- non-crystalline Ga-Zn oxide of metal composition Ga:Zn = 1:1, Ga atom (bonded to 4 O at 1.83 to 1.87 Å) (the higher in coupling of 2 such), defect-free, quenched sample 2: HSE06 on r2SCAN geometries (remark: such values missed their lab check; a learned potential made the glass; the sign means little, as η is near 1) ⁷¹Ga QCC (C_Q) -6.8 MHz
- amorphous In-Ga-Zn-O (In:Ga:Zn = 1:1:4), Ga atom (bonded to 5 O at 1.84 to 2.01 Å), defect-free, quenched sample 2: HSE06 on r2SCAN geometries (remark: such values missed their lab check; a learned potential made the glass) ⁷¹Ga QCC (C_Q) 18.9 MHz
- a-InGaZnO4 (low density, 5.53 g/cc), Ga atom (bonded to 4 O; 2.65 Å from the defect) at interstitial H (charge +1; as a hydroxyl; nearest metals Zn at 2.5 Å, Ga at 2.5 Å, Zn at 2.5 Å, Ga at 2.7 Å and Zn at 3.0 Å): LAK on r2SCAN geometries (remark: such values missed their lab check; a learned potential made the glass; the sign means little, as η is near 1) ⁷¹Ga QCC (C_Q) 21.4 MHz
- amorphous Ga-Zn oxide (Ga:Zn = 5:1), Ga atom (bonded to 3 O and 1 H; to 4 O without the defect; 1.84 Å from the defect) at an O vacancy holding two H (charge +2; as one H on metal and a hydroxyl; the missing O was bonded to 3 Ga; nearest metals Ga at 1.8 Å, Ga at 1.9 Å, Ga at 2.2 Å, Ga at 3.4 Å and Ga at 3.7 Å): DFT (r2SCAN) (remark: such values missed their lab check; a learned potential made the glass) ⁷¹Ga QCC (C_Q) 47.1 MHz, asymmetry η_Q of the quadrupole coupling tensor 0.48
- amorphous In-Ga-Zn-O (In:Ga:Zn = 1:3:2), Ga atom (bonded to 4 O; 3.16 Å from the defect) at an O vacancy holding one H (charge +1; as H on metal; the missing O was bonded to 2 In and 1 Ga; nearest metals Ga at 1.8 Å, In at 2.1 Å, In at 2.2 Å, Ga at 3.1 Å and Ga at 3.2 Å): DFT (r2SCAN) (remark: such values missed their lab check; a learned potential made the glass) ⁷¹Ga QCC (C_Q) 17.6 MHz, asymmetry η_Q of the quadrupole coupling tensor 0.86
- non-crystalline In-Ga oxide of metal composition In:Ga = 1:2, Ga atom (bonded to 4 O; 3.71 Å from the defect) at interstitial H (charge -1; as H on metal; nearest metals In at 1.8 Å, Ga at 1.9 Å, Ga at 3.2 Å, In at 3.3 Å and Ga at 3.7 Å): LAK on r2SCAN geometries (remark: such values missed their lab check; a learned potential made the glass; usually not the lowest form at this charge) ⁷¹Ga QCC (C_Q) 20.8 MHz
- amorphous In-Ga-Zn-O (In:Ga:Zn = 1:4:1), Ga atom (bonded to 5 O; 2.45 Å from the defect) at interstitial H (charge -1; as H on metal; nearest metals Ga at 1.6 Å, Ga at 2.5 Å, In at 2.7 Å, Ga at 2.9 Å and Ga at 3.4 Å): HSE06 on r2SCAN geometries (remark: such values missed their lab check; a learned potential made the glass; usually not the lowest form at this charge) ⁷¹Ga QCC (C_Q) -20.0 MHz
- non-crystalline Ga2O3, Ga atom (bonded to 4 O; to 5 O without the defect; 3.93 Å from the defect) at an O vacancy (charge 0; the missing O was bonded to 3 Ga; nearest metals Ga at 1.6 Å, Ga at 1.6 Å, Ga at 1.9 Å, Ga at 3.4 Å and Ga at 3.5 Å): DFT (r2SCAN) (remark: such values missed their lab check; a learned potential made the glass) ⁷¹Ga QCC (C_Q) -6.9 MHz, asymmetry η_Q of the quadrupole coupling tensor 0.81
- amorphous In-Ga oxide (In:Ga = 1:5), Ga atom (neighbours O at 1.94, 1.94, 1.98, 1.98 and 2.00 Å; nearest metal Ga at 2.91 Å; 2.5 Å from the defect) at an O vacancy (charge +2; the missing O was bonded to 3 Ga; nearest metals Ga at 2.0 Å, Ga at 2.1 Å, Ga at 2.5 Å, In at 3.0 Å and Ga at 3.3 Å): HSE06 on r2SCAN geometries (remark: such values missed their lab check; a learned potential made the glass) ⁷¹Ga QCC (C_Q) 24.5 MHz, asymmetry η_Q of the quadrupole coupling tensor 0.05
- amorphous In-Ga-Zn-O (In:Ga:Zn = 3:1:2), Ga atom (bonded to 4 O at 1.80 to 1.89 Å), defect-free, quenched sample 7: HSE06 on r2SCAN geometries (remark: such values missed their lab check; a learned potential made the glass) ⁷¹Ga QCC (C_Q) 5.7 MHz
- amorphous In-Ga-Zn-O (In:Ga:Zn = 2:2:1), Ga atom (bonded to 5 O; 3.65 Å from the defect) at interstitial H (charge +1; as a hydroxyl; nearest metals Zn at 2.3 Å, Zn at 2.5 Å, In at 2.7 Å, Ga at 2.9 Å and Ga at 3.0 Å): HSE06 on r2SCAN geometries (remark: such values missed their lab check; a learned potential made the glass; includes a lasting rearrangement of the glass) ⁷¹Ga QCC (C_Q) -11.0 MHz
- amorphous In-Ga-Zn-O (In:Ga:Zn = 2:1:3), Ga atom (bonded to 4 O; 3.55 Å from the defect) at an O vacancy holding two H (charge 0; as two H on metals; the missing O was bonded to 1 In and 2 Zn; nearest metals Zn at 2.2 Å, In at 2.2 Å, Zn at 2.4 Å, In at 2.9 Å and Zn at 3.2 Å): LAK on r2SCAN geometries (remark: such values missed their lab check; a learned potential made the glass) ⁷¹Ga QCC (C_Q) 15.6 MHz
- amorphous In-Ga-Zn-O (In:Ga:Zn = 2:1:2), Ga atom (bonded to 4 O at 1.81 to 1.89 Å), defect-free, quenched sample 1: HSE06 on r2SCAN geometries (remark: such values missed their lab check; a learned potential made the glass) ⁷¹Ga QCC (C_Q) 12.9 MHz
- amorphous In-Ga-Zn-O (In:Ga:Zn = 3:1:1), Ga atom (bonded to 4 O; 3.40 Å from the defect) at an O vacancy (charge 0; the missing O was bonded to 3 In and 1 Ga; nearest metals In at 2.1 Å, In at 2.1 Å, Ga at 2.2 Å, In at 2.4 Å and In at 2.6 Å): HSE06 on r2SCAN geometries (remark: such values missed their lab check; a learned potential made the glass; it may ionize in a larger cell) ⁷¹Ga QCC (C_Q) 35.5 MHz
- non-crystalline In-Ga oxide of metal composition In:Ga = 1:1, Ga atom (bonded to 4 O; 3.34 Å from the defect) at interstitial H (charge +1; as a hydroxyl; nearest metals In at 2.6 Å, In at 2.7 Å, Ga at 2.8 Å, In at 2.8 Å and Ga at 2.9 Å): HSE06 on r2SCAN geometries (remark: such values missed their lab check; a learned potential made the glass) ⁷¹Ga QCC (C_Q) -10.6 MHz
- amorphous In-Ga-Zn-O (In:Ga:Zn = 3:2:1), Ga atom (with a share of the trapped electrons; neighbours O at 1.85, 1.89 and 1.92 Å; nearest metal In at 2.69 Å; 1.4 Å from the defect) at an O vacancy (charge 0; the missing O was bonded to 3 In and 1 Ga; nearest metals Ga at 1.4 Å, In at 1.8 Å, In at 2.3 Å, In at 2.9 Å and Ga at 3.7 Å): DFT (r2SCAN) (remark: such values missed their lab check; a learned potential made the glass; the structure isn't a minimum in HSE06) ⁷¹Ga QCC (C_Q) -14.7 MHz, asymmetry η_Q of the quadrupole coupling tensor 0.43
- amorphous In-Ga-Zn oxide (In:Ga:Zn = 1:1:2), Ga atom (bonded to 4 O; 3.59 Å from the defect) at an O vacancy holding one H (charge -1; as H on metal; the missing O was bonded to 3 In and 1 Zn; nearest metals Zn at 1.9 Å, In at 2.2 Å, In at 2.6 Å, In at 3.1 Å and Zn at 3.7 Å): LAK on r2SCAN geometries (remark: such values missed their lab check; a learned potential made the glass; metals trap two of the electrons, and in HSE06 such forms are almost never as stable as charge +1; includes a lasting rearrangement of the glass) ⁷¹Ga QCC (C_Q) -13.1 MHz
- amorphous In-Ga-Zn-O (In:Ga:Zn = 4:2:3), Ga atom (bonded to 4 O; 2.86 Å from the defect) at an O vacancy holding one H (charge +1; as H on metal; the missing O was bonded to 1 In, 1 Ga and 2 Zn; nearest metals Zn at 1.9 Å, Zn at 2.0 Å, Ga at 2.9 Å, Ga at 3.0 Å and In at 3.7 Å): DFT (r2SCAN) (remark: such values missed their lab check; a learned potential made the glass; includes a lasting rearrangement of the glass) ⁷¹Ga QCC (C_Q) 20.7 MHz, asymmetry η_Q of the quadrupole coupling tensor 0.37
- non-crystalline Ga-Zn oxide of metal composition Ga:Zn = 1:5, Ga atom (bonded to 4 O; 3.32 Å from the defect) at interstitial H (charge -1; as H on metal; nearest metals Zn at 1.6 Å, Zn at 1.8 Å, Zn at 2.6 Å, Ga at 2.9 Å and Zn at 3.2 Å): LAK on r2SCAN geometries (remark: such values missed their lab check; a learned potential made the glass; usually not the lowest form at this charge) ⁷¹Ga QCC (C_Q) -12.8 MHz
- amorphous In-Ga-Zn-O (In:Ga:Zn = 2:3:1), Ga atom (neighbours O at 1.83, 1.89, 1.94 and 2.31 Å; H at 1.61 Å; nearest metal Ga at 2.90 Å; 1.61 Å from the defect) at interstitial H (charge -1; as H on metal; nearest metals Ga at 1.6 Å, Zn at 1.7 Å, Ga at 2.5 Å, Ga at 3.0 Å and In at 3.0 Å): HSE06 on r2SCAN geometries (remark: such values missed their lab check; a learned potential made the glass; usually not the lowest form at this charge; includes a lasting rearrangement of the glass) ⁷¹Ga QCC (C_Q) 19.0 MHz, asymmetry η_Q of the quadrupole coupling tensor 0.48
- non-crystalline In-Ga oxide of metal composition In:Ga = 3:1, Ga atom (bonded to 4 O; 3.78 Å from the defect) at interstitial H (charge -1; as a hydroxyl; nearest metals In at 2.6 Å, In at 2.6 Å, In at 2.6 Å, In at 2.8 Å and In at 3.1 Å): DFT (r2SCAN) (remark: such values missed their lab check; a learned potential made the glass; it may ionize in a larger cell; metals trap two of the electrons, and in HSE06 such forms are almost never as stable as charge +1; includes a lasting rearrangement of the glass) ⁷¹Ga QCC (C_Q) -20.1 MHz, asymmetry η_Q of the quadrupole coupling tensor 0.47
- amorphous In-Ga-Zn oxide (In:Ga:Zn = 5:1:3), Ga atom (bonded to 4 O at 1.84 to 1.88 Å), defect-free, quenched sample 4: HSE06 on r2SCAN geometries (remark: such values missed their lab check; a learned potential made the glass) ⁷¹Ga QCC (C_Q) 19.3 MHz
- amorphous In-Ga-Zn-O (In:Ga:Zn = 1:2:1), Ga atom (with a share of the trapped electrons; neighbours O at 1.83, 1.92 and 2.01 Å; nearest metal Ga at 2.55 Å; 2.94 Å from the defect) at interstitial H (charge -1; as a hydroxyl; nearest metals Ga at 2.5 Å, Ga at 2.6 Å, Ga at 2.9 Å, Ga at 3.0 Å and Zn at 3.2 Å): LAK on r2SCAN geometries (remark: such values missed their lab check; a learned potential made the glass; metals trap two of the electrons, and in HSE06 such forms are almost never as stable as charge +1) ⁷¹Ga QCC (C_Q) -27.5 MHz, asymmetry η_Q of the quadrupole coupling tensor 0.55
- amorphous In-Ga-Zn oxide (In:Ga:Zn = 4:1:1), Ga atom (with a share of the trapped electrons; neighbours O at 1.90, 1.92 and 1.97 Å; nearest metal Ga at 2.80 Å; 1.55 Å from the defect) at an O vacancy (charge 0; the missing O was bonded to 2 In and 2 Ga; nearest metals Ga at 1.5 Å, Ga at 1.7 Å, In at 2.3 Å, In at 2.4 Å and Ga at 3.4 Å): HSE06 on r2SCAN geometries (remark: such values missed their lab check; a learned potential made the glass; the structure isn't a minimum in HSE06) ⁷¹Ga QCC (C_Q) 16.2 MHz, asymmetry η_Q of the quadrupole coupling tensor 0.43